First-principles data

Q: What does HSE06 give for MgV4O10 (space group Amm2)?
A: The calculated least direct gap is 1.90 eV, the density is 3.18 g/cm³ and the energy above competing phases is 39 meV/atom.